Formula & Case & Method & Remark & Result \\
\hline
gaseous PdOF⁺ & triplet, cation of: fluorooxopalladium & ωB97X-D3(BJ) & - & zero-point energy 0.103 eV \\
gaseous MoCl3(NCMe) & name: (acetonitrile)trichloromolybdenum & ωB97X-D3(BJ) & - & zero-point energy 1.389 eV \\
gaseous IrCp(NMe3)⁺ & doublet, rearranged, cation of: (cyclopentadienyl)(trimethylamine)iridium & ωB97X-D3(BJ) & - & zero-point energy 5.677 eV \\
gaseous PO2(OH)⁺ & doublet, cation of: hydroxodioxophosphorus & ωB97X-D3(BJ) & - & zero-point energy 0.582 eV; lowest harmonic wavenumber 286 cm-1; highest harmonic wavenumber 3674 cm-1 \\
gaseous FeBr(CO)⁺ & quintet, cation of: bromo(carbonyl)iron & ωB97X-D3(BJ) & - & zero-point energy 0.222 eV; lowest harmonic wavenumber 16 cm-1; highest harmonic wavenumber 2375 cm-1 \\
gaseous PF3⁻ & doublet, anion of: phosphorus trifluoride & ωB97X-D3(BJ) & the ion is at best metastable & zero-point energy 0.154 eV \\
gaseous Si(OH)(OtBu)3⁺ & doublet, cation of: tris(tert-butoxy)(hydroxy)silane & ωB97X-D3(BJ) & - & zero-point energy 10.759 eV \\
gaseous ZrCpCl2 & name: dichloro(cyclopentadienyl)zirconium & ωB97X-D3(BJ) & - & zero-point energy 2.375 eV \\
gaseous HfEtCl2⁻ & singlet, anion of: dichloro(ethyl)hafnium & ωB97X-D3(BJ) & - & zero-point energy 1.752 eV \\
gaseous Zr(MeCp)(OMe) & name: methoxo(methylcyclopentadienyl)zirconium & ωB97X-D3(BJ) & - & zero-point energy 4.166 eV \\
gaseous TaCl(OH)⁺ & triplet, cation of: chloro(hydroxo)tantalum & ωB97X-D3(BJ) & - & zero-point energy 0.387 eV \\
gaseous Ni(C2H4)⁻ & doublet, anion of: (ethylene)nickel & ωB97X-D3(BJ) & more diffuse functions might bind the anion more & zero-point energy 1.409 eV; lowest harmonic wavenumber 453 cm-1; highest harmonic wavenumber 3152 cm-1 \\
gaseous GaHFCl & name: chlorofluorohydridogallium & ωB97X-D3(BJ) & - & zero-point energy 0.279 eV \\
gaseous Te(NMe2)2⁻ & doublet, anion of: bis(dimethylamido)tellurium & ωB97X-D3(BJ) & - & zero-point energy 4.372 eV \\
gaseous MoCl2Br2⁻ & quartet, anion of: dibromodichloromolybdenum & ωB97X-D3(BJ) & - & zero-point energy 0.099 eV; lowest harmonic wavenumber 46 cm-1; highest harmonic wavenumber 397 cm-1 \\
gaseous Si(SiH3)Cl3 & name: trichloro(silyl)silane & ωB97X-D3(BJ) & - & zero-point energy 0.849 eV; lowest harmonic wavenumber 100 cm-1; highest harmonic wavenumber 2272 cm-1 \\
gaseous InMe2(OiPr)⁻ & doublet, anion of: isopropoxodimethylindium & ωB97X-D3(BJ) & - & zero-point energy 4.528 eV \\
gaseous Si(nPr)Cl⁻ & doublet, anion of: chloro(propyl)silicon & ωB97X-D3(BJ) & - & zero-point energy 2.572 eV \\
gaseous TaO2Br⁺ & doublet, cation of: bromodioxotantalum & ωB97X-D3(BJ) & - & zero-point energy 0.156 eV \\
gaseous Hf(SiH3)Cl3⁺ & doublet, cation of: trichloro(silyl)hafnium & ωB97X-D3(BJ) & - & zero-point energy 0.725 eV; lowest harmonic wavenumber 34 cm-1; highest harmonic wavenumber 2319 cm-1 \\
gaseous Zr(OEt)4 & name: tetraethoxozirconium & ωB97X-D3(BJ) & - & zero-point energy 7.655 eV \\
gaseous SiF3(NH2)⁻ & doublet, anion of: aminotrifluorosilane & ωB97X-D3(BJ) & the ion is at best metastable & zero-point energy 0.920 eV; lowest harmonic wavenumber 173 cm-1; highest harmonic wavenumber 3710 cm-1 \\
gaseous MgF(OH) & name: fluoro(hydroxo)magnesium & ωB97X-D3(BJ) & - & zero-point energy 0.375 eV \\
gaseous Co(NO) & name: nitrosylcobalt & ωB97X-D3(BJ) & a ground state's spin is unsure; lacks the spin-orbit correction & zero-point energy 0.148 eV \\
gaseous InMe(OAc)⁻ & singlet, anion of: (acetato)(methyl)indium & ωB97X-D3(BJ) & - & zero-point energy 2.291 eV \\
gaseous PH2Me⁺ & doublet, cation of: methylphosphine & ωB97X-D3(BJ) & - & zero-point energy 1.475 eV; lowest harmonic wavenumber 198 cm-1; highest harmonic wavenumber 3183 cm-1 \\
gaseous SnMe(OH)2 & name: dihydroxo(methyl)tin & ωB97X-D3(BJ) & - & zero-point energy 1.676 eV \\
gaseous PF2Cl⁻ & doublet, anion of: chlorodifluorophosphine & ωB97X-D3(BJ) & - & zero-point energy 0.138 eV \\
gaseous Zn(SH)2⁺ & doublet, cation of: bis(sulfanyl)zinc & ωB97X-D3(BJ) & - & zero-point energy 0.480 eV; lowest harmonic wavenumber 75 cm-1; highest harmonic wavenumber 2723 cm-1 \\
gaseous FeF(CO)2⁺ & quintet, cation of: dicarbonylfluoroiron & ωB97X-D3(BJ) & - & zero-point energy 0.453 eV; lowest harmonic wavenumber 39 cm-1; highest harmonic wavenumber 2359 cm-1 \\
gaseous MoO2Cl(OMe) & name: chloro(methoxo)dioxomolybdenum & ωB97X-D3(BJ) & - & zero-point energy 1.372 eV \\
gaseous Ti(SiH3)Cl3⁺ & doublet, rearranged, cation of: trichloro(silyl)titanium & ωB97X-D3(BJ) & - & zero-point energy 0.846 eV; lowest harmonic wavenumber 36 cm-1; highest harmonic wavenumber 2386 cm-1 \\